Simulation summary

PBEsol predicts that the SrLaPd4As4(010) surface (space group No. 12) (8.6 Å film) has a surface energy of 1.04 J/m².
LDA predicts that the calcium fluoride(001) surface (space group No. 62) (3.5 Å film) (remark: doubtful: it includes the strain energy of another functional's geometry) has a surface energy of 0.45 J/m². In experiments on CaF2 (Fm-3m), the surface energy is 0.45 J/m² (experimental).
r²SCAN gives the MgZnO2(110) surface (space group No. 123) (10.6 Å film) (remark: doubtful: it includes the strain energy of another functional's geometry) a surface energy of 0.95 J/m².
PBE predicts that the B1 zinc oxide(001) surface (10.8 Å film) has a surface energy of 0.59 J/m².
PET-OMat-S (machine-learned potential) predicts that the TaSi2C3(11-20) surface (space group No. 156) (7.9 Å film) has a surface energy of 2.07 J/m².
r2SCAN+rVV10 predicts that the α-Sr2VO4(001) surface (space group No. 139) (6.3 Å film) (remark: doubtful: it includes the strain energy of another functional's geometry) has a surface energy of 0.89 J/m².
vdW-DF gives the (010) surface of Ta2WCN2 (space group Amm2) (7.3 Å film) (remark: doubtful: it includes the strain energy of another functional's geometry) a surface energy of 3.39 J/m².
PET-OMat-S (machine-learned potential) gives the (001) surface of WGeSi (space group Cmcm) (11.5 Å film) a surface energy of 1.65 J/m².
MACE-MPA-0 (machine-learned potential) gives the hexagonal close-packed palladium(10-10) surface (7.1 Å film) a surface energy of 1.34 J/m². As measured, Pd (fcc, Fm-3m) has a mean surface energy of 2.1 J/m².
PET-OMAD-S (machine-learned potential) predicts that the Cd3S2Se(010) surface (space group No. 44) (6.3 Å film) has a surface energy of 0.44 J/m².
PBE gives the GaAlS3(100) surface (space group No. 12) (22.7 Å film) a surface energy of 0.16 J/m².
r²SCAN predicts that the Co5Ge2Si3(100) surface (space group No. 12) (17.9 Å film) (remark: doubtful: it includes the strain energy of another functional's geometry) has a surface energy of 0.68 J/m².